According to DFT (PBEsol), MgCd2S2Se [P3m1] has a ΔEf of -0.84 eV/atom. At the rVV10 level, WZrSe4 [P3m1] shows a ΔEf of -0.69 eV/atom. At the PBE+D3(BJ) level, BaGeCO [P3m1] shows a ΔEf of -0.57 eV/atom. As measured, LiNbO3 (R3c) has a formation enthalpy of -2.774 eV/atom. At the DFT (PBE) level, paraelectric LiNbO3 [R-3c] (remark: doubtful: it includes the strain energy of another functional's geometry) shows a ΔEf of -2.52 eV/atom. At the DFT (PBE) level, TiIn [P-6m2] shows a ΔEf of -0.02 eV/atom. According to DFT (PBE), HfSe2O6 [P2_1/c] has a ΔEf of -1.68 eV/atom. At the DFT (r2SCAN) level, Mo2P3F3 [Cmmm] shows a ΔEf of -0.93 eV/atom. At the DFT-LDA level, TiNbN2 [I41/amd] (remark: doubtful: it includes the strain energy of another functional's geometry) shows a ΔEf of -1.81 eV/atom. At the PET-OMat-S (machine-learned potential) level, Ag5NCl2 [R-3m] shows a ΔEf of 0.21 eV/atom. According to r²SCAN+rVV10, SnZn2O3 [Cm] (remark: doubtful: it includes the strain energy of another functional's geometry) has a ΔEf of -1.47 eV/atom. At the DFT (PBEsol) level, Ru3Ga4 [C2/m] shows a ΔEf of -0.04 eV/atom. At the DFT (PBE) level, TaW [Cmmm] shows a ΔEf of -0.05 eV/atom. According to DFT (r2SCAN), Mn2AuZn [P4/mmm] (remark: doubtful: it includes the strain energy of another functional's geometry) has a ΔEf of -0.22 eV/atom. At the MACE-MPA-0 (machine-learned potential) level, Pb4Sb2O [I4/mmm] shows a ΔEf of -0.27 eV/atom. According to DFT (PBE), ZrTi3O8 [C222] has a ΔEf of -3.12 eV/atom. According to PBE+D3(BJ), Ge2CO2 [I-4m2] has a ΔEf of -0.71 eV/atom. At the DFT (PBE) level, SrMnS3 [P6_3mc] shows a ΔEf of -1.10 eV/atom. At the LAK level, W2MoGe3Si3 [Cm] (remark: doubtful: it includes the strain energy of another functional's geometry) shows a ΔEf of -0.04 eV/atom. Measurements on SiC (P63mc) find a formation enthalpy of -65.2 kJ/mol (6H, 298 K). According to DFT (r2SCAN), 6H-SiC [P63mc] (started as P63mc) (remark: doubtful: it includes the strain energy of another functional's geometry) has a ΔEf of -0.36 eV/atom. At the DFT-LDA level, MnPtAgPb [F-43m] shows a ΔEf of 0.24 eV/atom. At the rev-vdW-DF2 level, TiNiP2S6 [C2] shows a ΔEf of -0.60 eV/atom. At the DFT (PBEsol) level, Nb4O5S5 [P-1] shows a ΔEf of -1.54 eV/atom. According to DFT-LDA, NbMo2ReS8 [P3m1] (remark: doubtful: it includes the strain energy of another functional's geometry) has a ΔEf of -1.06 eV/atom. According to rVV10, GeSi2C2Sn [P3m1] has a ΔEf of 0.09 eV/atom.